First-principles data

## Er<sub>2</sub>Hg<sub>3</sub>Ga [P3m1]
r2SCAN results
bulk modulus B<sub>0</sub>: 80 GPa

## Na<sub>3</sub>IrB [P4/nmm]
r2SCAN results
shear modulus: 19 GPa
tensile modulus: 45 GPa